formula, space group, system, theory, remark, result
Si adatom on the Pd-terminated Pd₂Si(11-20) surface (Fe₂P structure), -, "unreconstructed surface, lowest-energy termination", r2SCAN, "not checked against measurements; a lower path may exist; no saddle was resolved above the path's highest minimum; the saddle point is unconfirmed; this ideal face wouldn't be stable in equilibrium; the crystal distorts easily, so it may depend on the cell", "modulus of the imaginary normal-mode frequency at the saddle-point configuration, across [001] 0.5 THz"
corundum (Al₂O₃), -, "complex of a H interstitial defect and a Ga-on-Al substitution, net spin moment: 1 μB for charge -2, 0 μB for charge -3, metastable defect configuration for charge -2", DD-r2SCAN, it has rearranged away from the named sites; the pair isn't bound at some charges; such values missed their lab check, photoluminescence linewidth at 0 K for recombination of a valence-band hole with the defect in charge state -3 0.84 eV
WC, #187, "WC-type, (10-11)[-12-10] shear, other stress components relaxed", r2SCAN, -, E_strain at shear strain γ = 19.7% 296.8 meV per atom; E_strain at shear strain γ = 21% 327.9 meV per atom; E_strain at shear strain γ = 22.8% 368.6 meV per atom; E_strain at shear strain γ = 24.5% 407.0 meV per atom
bare β-Si3N4(0001), -, "band of the C-H stretch of CH3 bonded to two Si (the 3rd highest in wavenumber of 3 such; one mode per cell) at the reacting site after the step SiMe3(NMe2) → SiMe3* + NMe2*, 1.5 nm² cell", rev-vdW-DF2, such values missed their lab check in r2SCAN+rVV10; the product may have lower forms, harmonic vibrational wavenumber ν̃ 2474 cm^-1
first transition state for Ga–N bond cleavage in GaCl₂(H₂O)-NH₂ (GaN cluster model) by HBr in water, -, "3 further explicit waters, etchant at 1 mol/L, its parts already together, a path on which the metal first binds the new group; at this point: Ga-Br forms", B3LYP-D4/C-PCM, -, unsigned wavenumber of the imaginary mode 60 cm^-1
amorphous gallium zinc oxide with an atomic Ga:Zn ratio of 5:1, -, "O atom (bonded to 2 Ga and 1 Zn; 3.96 Å from the defect) at an O vacancy (charge 0; the missing O was bonded to 2 Ga and 1 Zn; nearest metals Ga at 1.6 Å, Ga at 1.6 Å, Zn at 2.3 Å, Ga at 2.9 Å and Ga at 3.2 Å)", HSE06 on r2SCAN geometries, such values missed their lab check; a learned potential made the glass, ¹⁷O quadrupolar coupling constant C_Q 4.86 MHz
Zn₂SnO₄ (P₄₁₂₂) doped with 3.1×10^21 cm^-3 Zr on Sn sites (25% substitution), -, "without spin-orbit coupling, periodic arrangement of neutral dopant atoms, undoped bulk r2SCAN cell dimensions", r2SCAN, not checked against measurements, "shift of the valence band maximum on doping, referenced to the host atomic cores -0.022 eV; Bloch spectral weight of the VB edge 98 %; zirconium character of the valence band edge 0.2 %; ΔEC on doping (host-core aligned) 0.319 eV; spectral weight retained by the conduction band edge 88 %; projection of the CBM state onto Zr 1.3 %"
a shorted capacitor of polar (Pca21) ZrO2 (001) between Ni-ended NiSi2(001) electrodes, -, "8 cation planes thick, fluorite-type NiSi2 strained to fit the film, abrupt single-domain model, polarization counted from cubic fluorite", PBEsol on r2SCAN+rVV10 geometries, the same calculation in HSE06 missed its lab check; the electrode is strained by up to 5.8%, conduction-band offset from the electrode Fermi level (P toward the interface) 2.48 eV; EF − EV at the interface that the polarisation points towards 1.34 eV
bare MgO (100) substrate, -, "surface O atom (bonded to 4 Mg, and to Si of the adsorbate; 0.6 Å above the adsorbate-free surface's top heavy atom) beside intact adsorbed SiHCl3, 0.71 nm⁻² coverage", r2SCAN+rVV10, a bond of the surface opens, shortest O–Mg bond length 2.25 Å; longest O–Mg bond 2.36 Å; bond length between surface O and adsorbate Si 1.66 Å
amorphous phase of In-Ga-Zn-O with 3:1:2 cation stoichiometry, -, "Zn atom (bonded to 4 O; 3.18 Å from the defect) at an O vacancy holding one H (charge -1; as H on metal; the missing O was bonded to 3 In and 1 Ga; nearest metals In at 2.0 Å, Ga at 2.1 Å, In at 2.2 Å, In at 2.2 Å and Zn at 3.3 Å)", HSE06 on r2SCAN geometries, "such values missed their lab check; a learned potential made the glass; it may ionize in a larger cell; metals trap two of the electrons, and in HSE06 such forms are almost never as stable as charge +1", ⁶⁷Zn NMR quadrupolar coupling parameter C_Q 13.9 MHz
Nb2N, P-31m, "Ge on Nb's site, rich limits set by the pure elements or spontaneous vacancies, ignoring other compounds", r2SCAN, not checked against measurements, dissolution energy of Ge from bulk Ge (Nb-rich) 3.12 eV; dissolution energy of Ge from bulk Ge (N-rich) 1.54 eV
reaction NH₃* + F* → NH₂* + HF* on Rh(111) precovered with 11.9 F per nm², -, slab cell with a surface area of 1.01 nm², harmonic transition-state theory on r2SCAN+rVV10//rev-vdW-DF2, "the same calculation in rev-vdW-DF2 missed its lab check on clean surfaces' barriers; an adsorbed state may be short-lived; the layer rearranges into a higher form than its reference, and a lower one may exist; the barrier may be too high, as the path starts above the reactants' lowest state; the saddle has no imaginary mode on a rigid slab; the slab's lower magnetic state isn't used", "common logarithm of the rate constant of the back reaction in s⁻¹ per site, at 300 °C and unit coverages -0.8"
beta-SiC, -, "complex of a Si vacancy defect and a P-on-Si substitution, 3C polytype, charge 0, spin 3/2, about Cs symmetry, nucleus: Si with 4 C at 1.84 to 1.90 Å, 1.84 Å from the atom with the most spin, mean of 2 alike", r2SCAN on HSE06 geometries, the isotropic part lacks core polarization, isotropic part of the ²⁹Si hyperfine tensor 9.94 MHz; ²⁹Si dipolar hyperfine coupling T (A∥ = a_iso + 2T) 0.16 MHz
"vacant Al site close to the coherent, pseudomorphic Al₀.₂₅Ga₀.₇₅N/GaN(0001) interface", -, "1.6 Å into Al₀.₂₅Ga₀.₇₅N from interface 1, Ga-face (0001) GaN against Al₀.₂₅Ga₀.₇₅N, site bonded to 4 N", HISS, one site in one model; the same calculation in HSE06 missed its lab check, Fermi level position above the GaN VBM where the stable charge state changes between 0 and -1 1.71 eV; Fermi level position above the GaN VBM where the stable charge state changes between -1 and -2 2.22 eV; Fermi level position above the GaN VBM where the stable charge state changes between -2 and -3 2.60 eV
"P42/nmc tetragonal HfO₂, Gd on 12.5% of cation sites, compensating O vacancies on 3.12% of O sites", -, "on a (111) polar-phase template at -2% epitaxial strain, in its own energetically favored orientation, one Hf₂₈Gd₄O₆₂ quasirandom configuration", r2SCAN+rVV10, "the tetragonal cell is distorted, and is tetragonal only on average", average biaxial film stress σf (compressive negative) -4.1 GPa
interstitial H near the interface of nitrided SiO2 on Si(110), -, "5.1 Å into the amorphous SiO2 from interface 2, bonded to 1 O at charge +1, bonded to 1 Si at charge -1", HSE06, one site in one model; one charge is only metastable; its depth differs with its charge; this method missed its lab check; includes rebonding, "offset ΔQ of the potential energy minima in the configuration coordinate diagram, +1/0 4.9 amu^½ Å"
the reaction Al(C2H5)2(acac)* → Al(C2H5)2* + acac* on Al/Cu-terminated θ-CuAl2(101), -, acac: acetylacetonate, rev-vdW-DF2, "the barrier may be far too high, as the path may not begin at the reactant's lowest pose; DFT didn't follow the whole path", "TS Al···O distance (bond cleavage) 1.81 Å; transition-state imaginary-mode wavenumber with immobile slab atoms, sign dropped 69 cm^-1; net Bader charge on the adsorbate in the activated complex -1.39 e; E_ZPE(TS) − E_ZPE(IS) -0.03 eV"
decomposition of AlI₃* to AlI₂* + I* over aluminum-terminated Al₃Ta(110) with preadsorbed bromine (7.2 atoms/nm²), -, slab cell with a surface area of 1.4 nm², harmonic transition-state theory on r2SCAN+rVV10//rev-vdW-DF2, "the same calculation in rev-vdW-DF2 missed its lab check on clean surfaces' barriers; the surface itself rearranges; the layer rearranges into a lower form than its reference; an adsorbed state may be short-lived; the layer has a lower arrangement that the search missed; counts from the reactant's rearranged layer; may include a further rebuilding of the surface; may be too fast, as any rise to the separated fragments isn't counted", log10 of the rate constant of the forward reaction in s⁻¹ at 200 °C 2.6; log10 of the rate constant of the forward reaction in s⁻¹ at 300 °C 4.3; log10 of the rate constant of the forward reaction in s⁻¹ at 400 °C 5.5
gas-phase ion-pair formation e⁻ + CoCp(CO)(thf) → Co(CO)(thf)⁺ + Cp⁻ + e⁻, -, thf: tetrahydrofuran, B2GP-PLYP-D3(BJ)//ωB97X-D3(BJ), not checked against measurements; the double hybrid and the other functionals disagree; a ground state's spin is unsure; spin-contaminated, thermochemical threshold at 0 K 6.10 eV
amorphous In-Ga-Zn oxide (In:Ga:Zn = 10:1:1), -, "O atom (bonded to 2 In and 1 Ga at 1.82 to 2.16 Å), defect-free, quenched sample 5", r2SCAN with semicore states, such values missed their lab check; a learned potential made the glass, ¹⁷O quadrupolar coupling constant C_Q 5.14 MHz
aqueous cleavage of the Si-O bond of Si(OH)3-OB(OH)3⁻ (a cluster model of borosilicate glass) by OH⁻ with N(CH3)4⁺, -, "associative mechanism, 3 additional explicit waters, preformed etchant complex at 1 mol/L", r2SCAN-D4/SMD//B3LYP-D4, this method missed its lab check; the change with temperature is unreliable, log10 of the pseudo-first-order Eyring rate constant per bond in s⁻¹ at 80 °C and 1 mol/L preassociated etchant 2.5
SiHCl2 adsorbed on Si-terminated tetragonal WSi2(112) precovered with 12.9 O per nm², -, 1.24 nm² cell, optB88-vdW//rev-vdW-DF2, the same calculation in rev-vdW-DF2 missed its lab check on clean surfaces; the surface itself rearranges; an adsorbed state may be short-lived; may include a further rebuilding of the surface, adsorption energy relative to that on the clean surface (positive = destabilized) 0.54 eV
the reaction Pt(acac)2(g) + 3/4 CH3CH(CH3)OH(g) → Pt(s) + 7/4 Hacac(g) + 3/4 CH3C(CH3)O(g) + 3/8 C2H4(g) + 1/2 CO(g), -, "Hacac: acetylacetone (enol), acac: acetylacetonate", ωB97M(2) with measured sublimation enthalpies, the same calculation in ωB97M-V missed its lab check, 298 K reaction enthalpy -0.46 eV
"MFM capacitor at V = 0 (film: Pca21 Hf₀.₅Zr₀.₅O₂ (001), both electrodes: W (110))", -, "8 cation planes thick, ordered alloy, bcc W strained to fit the film, single domain, polarization counted from cubic fluorite, with Ge in place of all the outermost cations at its top interface", LDA on r2SCAN+rVV10 geometries, not checked against measurements; an interface reacted, change in mean electron barrier of both interfaces on polarization reversal (Pup − P_down) -0.86 eV; [E(P↑) − E(P↓)]/A -0.15 J m⁻²